Calculated properties

| formula | space group | case | theory | remark | result |
|---|---|---|---|---|---|
| NaCuZrS$_{3}$ | Cmcm | - | GGA-PBEsol | doubtful | mean electron mass 0.54 electron masses |
| NiAuIn | Imma | - | MS-B86bl | - | density of states within about 0.2 eV of the Fermi level 0.465 states/eV per atom |
| Ca2Co2N3 | C2/m | - | PET-OMat-S (machine-learned potential) | - | volume 12.7 Å³ per atom |
| C$_{14}$H$_{18}$Ag$_{2}$Cl$_{4}$As$_{2}$ | C2/m | - | r²SCAN+D3(BJ) | - | energy of formation -0.10 eV per atom |
| K$_{2}$FeRuO$_{6}$ | R3m | [0001] axis strained uniaxially by -0.5% | GGA-PBEsol | - | net moment 0.13 μB per atom |
| Pt$_{5}$Cu$_{2}$Al$_{7}$ | Cmmm | ε$_{biax}$ = -2.4% in the (001) plane | GGA-PBEsol | - | volume 13.7 Å³ per atom |
| CaMnF$_{6}$ | P312 | - | PBEsol+U | - | lowest optical phonon at the zone centre (negative if imaginary) 68.62 cm⁻¹ |
| In5GaAlP7 | R3m | -1.2% biaxial strain in the (0001) plane | HSE | - | calculated smallest direct gap 1.548 eV |